Computed values

Calculations on gaseous BiEt2 with ωB97M-V//PBE0-D3(BJ) yield a spin multiplicity of the ground state of 2.
With ωB97M-V//PBE0-D3(BJ), we obtain for gaseous Ni(EtCp)2 a spin multiplicity of the ground state of 3.
With ωB97M-V//ωB97X-D3(BJ), we obtain for gaseous IrS2 (name: iridium disulfide) (remark: spin-contaminated) a ground-state multiplicity of 2.
With ωB97M-V//ωB97X-D3(BJ), we obtain for gaseous RuI2(CO)3⁻ (anion of: tricarbonyldiiodoruthenium) a ground-state multiplicity of 2.
With ωB97M-V//ωB97X-D3(BJ), we obtain for gaseous RhS⁺ (cation of: rhodium monosulfide) a ground-state multiplicity of 5.
With ωB97M-V//PBE0-D3(BJ), we obtain for gaseous HfBr3 a spin multiplicity of the ground state of 2.
With ωB97M-V//ωB97X-D3(BJ), we obtain for gaseous MnH(CO) (name: carbonylhydridomanganese) a ground-state multiplicity of 5.
With ωB97M-V//ωB97X-D3(BJ), we obtain for gaseous MoOCl(NMe2)⁻ (anion of: chloro(dimethylamido)oxomolybdenum) a ground-state multiplicity of 2.
Calculations on gaseous IrO(OH)⁺ (cation of: hydroxooxoiridium) with ωB97M-V//ωB97X-D3(BJ) yield a ground-state multiplicity of 2.
With ωB97M-V//PBE0-D3(BJ), we obtain for gaseous CoCp(CO)(NMe3) (remark: a ground state's spin is unsure) a spin multiplicity of the ground state of 3.
With ωB97M-V//PBE0-D3(BJ), we obtain for gaseous Ir(allyl)(CO)2 a spin multiplicity of the ground state of 1.
With ωB97M-V//ωB97X-D3(BJ), we obtain for gaseous IrCl2Br2⁻ (anion of: dibromodichloroiridium) a ground-state multiplicity of 3.
With ωB97M-V//ωB97X-D3(BJ), we obtain for gaseous PtCp(OH)⁺ (cation of: (cyclopentadienyl)(hydroxo)platinum) a ground-state multiplicity of 2.
With ωB97M-V//ωB97X-D3(BJ), we obtain for gaseous Mo(MeCp)(NO)⁺ (cation of: (methylcyclopentadienyl)(nitrosyl)molybdenum) (remark: spin-contaminated) a ground-state multiplicity of 2.
With ωB97M-V//ωB97X-D3(BJ), we obtain for gaseous CrBr4⁻ (anion of: chromium tetrabromide) a ground-state multiplicity of 4.
With ωB97M-V//ωB97X-D3(BJ), we obtain for gaseous NiF(dmap)⁻ (anion of: (1-dimethylamino-2-propoxo)fluoronickel) a ground-state multiplicity of 2.
With ωB97M-V//ωB97X-D3(BJ), we obtain for gaseous W(NH2)2⁻ (anion of: diamidotungsten) a ground-state multiplicity of 4.
Calculations on gaseous MoO(N(CH3)2)Cl2 with ωB97M-V//ωB97X-D3(BJ) yield a ground-state multiplicity of 2.
With ωB97M-V//ωB97X-D3(BJ), we obtain for gaseous Br2 (name: bromine) a ground-state multiplicity of 1.
With ωB97M-V//ωB97X-D3(BJ), we obtain for gaseous CoBr2⁻ (anion of: cobalt dibromide) a ground-state multiplicity of 3.
With ωB97M-V//ωB97X-D3(BJ), we obtain for gaseous Ru(CO)3 (name: tricarbonylruthenium) a ground-state multiplicity of 1.
With ωB97M-V//PBE0-D3(BJ), we obtain for gaseous Pt(nacnac)2 (nacnac: N,N'-dimethyl-2,4-pentanediiminato) a spin multiplicity of the ground state of 1.
Calculations on gaseous Ru(PhEt)(C4H6) (C4H6: butadiene, PhEt: ethylbenzene) with ωB97M-V//PBE0-D3(BJ) yield a spin multiplicity of the ground state of 1.
Calculations on gaseous Ru(OMe)⁺ (cation of: methoxoruthenium) with ωB97M-V//ωB97X-D3(BJ) yield a ground-state multiplicity of 5.
With ωB97M-V//ωB97X-D3(BJ), we obtain for gaseous MnH(CO)3 (name: tricarbonylhydridomanganese) (remark: a ground state's spin is unsure) a ground-state multiplicity of 3.
With ωB97M-V//ωB97X-D3(BJ), we obtain for gaseous VCl4⁺ (cation of: vanadium tetrachloride) a ground-state multiplicity of 1.
With ωB97M-V//ωB97X-D3(BJ), we obtain for gaseous Si(NH2) (name: amidosilicon) a ground-state multiplicity of 2.
With ωB97M-V//ωB97X-D3(BJ), we obtain for gaseous InMe(nBu)⁺ (cation of: butyl(methyl)indium) a ground-state multiplicity of 1.
Calculations on gaseous PHCl⁻ (anion of: chlorohydridophosphorus) with ωB97M-V//ωB97X-D3(BJ) yield a ground-state multiplicity of 1.
With ωB97M-V//ωB97X-D3(BJ), we obtain for gaseous PtS2⁻ (anion of: platinum disulfide) (remark: spin-contaminated) a ground-state multiplicity of 2.
With ωB97M-V//ωB97X-D3(BJ), we obtain for gaseous Rh(SiH3)(CO)2 (name: dicarbonyl(silyl)rhodium) a ground-state multiplicity of 1.
Calculations on gaseous IrOCl4⁺ (rearranged, cation of: tetrachlorooxoiridium) with ωB97M-V//ωB97X-D3(BJ) yield a ground-state multiplicity of 1.